Calculated properties

Ag2CdGeSe2S2 (C2) was studied in DFT (LDA) (remark: doubtful: it includes the strain energy of another functional's geometry), where its formation energy equals -0.29 eV/atom.
Within BEEF-vdW, Nb₂WTiSi₄ (Pmm2) is found to have a formation energy of -0.29 eV/atom.
CsRbK₂O₄ (C2) was studied in DFT-PBEsol, where its formation energy equals -1.08 eV/atom.
CaTiPt₂Sn (I-4m2) was studied in DFT-HSE06, where its formation energy equals -0.86 eV/atom.